scalar-relativistic Hartree-Fock predicts that the isolated neutral Li–Hg diatomic system (lowest-energy state found, with respect to the isolated atoms) (remark: not checked against measurements) has an interaction energy (0.9 Å apart) of 60.72 eV, an interaction energy (1 Å apart) of 40.17 eV, an interaction energy (1.1 Å apart) of 27.12 eV, an interaction energy (1.2 Å apart) of 18.74 eV, an interaction energy (1.3 Å apart) of 13.23 eV and an interaction energy (1.4 Å apart) of 9.506 eV.